DFT results

According to r2SCAN+SOC, substitutional sulfur on the selenium site in shandite-type Ni3In2Se2 (substitution level 1/8) has a density of states within about 0.4 eV of the Fermi level of 0.467 states/eV per atom.
According to MS1, substitutional silver on the gold site (next to 2 Au, 2 In and 3 Sn) in Au4InSn2 (space group Pbam, #55) (substitution level 1/16) (remark: doubtful) has a density of states within about 0.4 eV of the Fermi level of 0.304 states/eV per atom.
At the optPBE-vdW level, a neutral iridium-on-silver antisite defect (site 2 of 3) in Sc6IrAg5 (space group C2/m, #12) (cell size N_atoms = 36) shows a density of states within about 0.4 eV of the Fermi level of 0.820 states/eV per atom.
At the DFT (PBEsol) level, V substituting for Sr in Sr2CuO3 (space group Immm) (1 in 10) (remark: doubtful: the cells may be in different spin or electronic states, so their differences needn't come from the stated change) shows a density of states within about 0.4 eV of the Fermi level of 0.173 states/eV per atom.
According to r2SCAN meta-GGA, Au2Ag5Zn4 (space group C2/m, #12) has a density of states within about 0.4 eV of the Fermi level of 0.224 states/eV per atom.
According to r2SCAN-L, Ta5TiFe2 (space group P-4m2, #115) has a density of states within about 0.4 eV of the Fermi level of 0.889 states/eV per atom.
According to SCAN+rVV10, S substituting for O (site 2 of 3) in BaNbP2O8 (space group C2/m) (1 in 24) (remark: doubtful: the average over energy may be far from the value at the Fermi level itself, and can even change the other way) has a density of states within about 0.4 eV of the Fermi level of 0.442 states/eV per atom.
At the BEEF-vdW level, substitutional sodium on the tantalum site in TaPd2 (space group Immm, #71) (substitution level 1/9) shows a density of states within about 0.4 eV of the Fermi level of 0.628 states/eV per atom.
At the HSE06+D3(BJ) level, Hf4TaSSe9 (space group P1, #1) shows a density of states within about 0.4 eV of the Fermi level of 0.210 states/eV per atom.
According to HSE06 hybrid DFT, TiWPt2Al4 (space group Pmm2, #25) has a density of states within about 0.4 eV of the Fermi level of 0.366 states/eV per atom.
At the r2SCAN meta-GGA level, substitutional nickel on the iron site in FePt3 (space group P4/mmm, #123) (substitution level 1/8) (remark: doubtful) shows a density of states within about 0.4 eV of the Fermi level of 0.768 states/eV per atom and a net spin moment of the cell of 2.879 μB.
According to HSE06 hybrid DFT, a neutral zirconium vacancy (12-fold site) in Hf3ZrO (space group P1, #1) (cell size N_atoms = 30) has a density of states within about 0.4 eV of the Fermi level of 0.408 states/eV per atom.
According to HSE06 hybrid DFT, Ti2CuAl3 (space group P3m1, #156) has a density of states within about 0.4 eV of the Fermi level of 0.495 states/eV per atom.
According to HSE06 hybrid DFT, substitutional gold on the aluminum site (site 1 of 3) in WAl5 (space group P6_322, #182) (substitution level 1/30) has a density of states within about 0.4 eV of the Fermi level of 0.201 states/eV per atom.
At the vdW-DF-cx level, TaSi7C8 (space group Cm) shows a density of states within about 0.4 eV of the Fermi level of 0.165 states/eV per atom.
At the HISS level, substitutional zirconium on the hafnium site in Hf3Zn3N (space group Fd-3m, #227) (substitution level 1/12) shows a density of states within about 0.4 eV of the Fermi level of 0.475 states/eV per atom.
According to HSE06 hybrid DFT, substitutional cobalt on the manganese site (next to 6 Al and 6 Mn) in rhombohedral Mn5Al8 (substitution level 1/10) has a density of states within about 0.4 eV of the Fermi level of 0.339 states/eV per atom, a spin polarisation near the Fermi level of -15.52 %, a net spin moment of the cell of 33.89 μB and a largest spin moment on one atom of 4.043 μB.
According to HSE06 hybrid DFT, a neutral tin vacancy (site 1 of 3) in Sr2CaZn3Sn4 (space group P-4m2, #115) (cell size N_atoms = 30) has a density of states within about 0.4 eV of the Fermi level of 0.218 states/eV per atom.
At the HSE06 hybrid DFT level, a neutral palladium-on-germanium antisite defect in BaPd2Ge (space group P6_3/mmc, #194) (cell size N_atoms = 32) shows a density of states within about 0.4 eV of the Fermi level of 0.434 states/eV per atom.
At the DFT (PBEsol) level, a neutral silver vacancy in Au7Ag2 (space group P-31m, #162) (cell size N_atoms = 27) (remark: doubtful) shows a density of states within about 0.4 eV of the Fermi level of 0.340 states/eV per atom.
At the DFT (PBEsol) level, neutral nitrogen in an interstitial position in Sr10Si10O (space group C2/m, #12) (cell size N_atoms = 42) shows a density of states within about 0.4 eV of the Fermi level of 0.277 states/eV per atom.
At the DFT (PBEsol) level, HfCoIn5 (space group P4/mmm, #123) shows a density of states within about 0.4 eV of the Fermi level of 0.479 states/eV per atom.
According to HSE12s+SOC, substitutional indium on the iridium site in IrAl3 (space group P6_3/mmc, #194) (25% In-doped) has a density of states within about 0.4 eV of the Fermi level of 0.180 states/eV per atom.
According to r2SCAN meta-GGA, a neutral native nitrogen interstitial in Ta5C2N3 (space group P-6m2, #187) (cell size N_atoms = 40) has a density of states within about 0.4 eV of the Fermi level of 0.259 states/eV per atom.